Calculated properties

H interstitial in 3:1:2 (In:Hf:Zn) amorphous In-Hf-Zn oxide (EF at the CBM, referenced to ½H₂) was studied in HSE06 (relaxed in HSE06) (remark: a learned potential made the glass; the activation energy is too high, to judge by measurements on In-Ga-Zn oxides), where its σ(E_f,min + Em,LR) over samples, q = +1 equals 0.08 eV.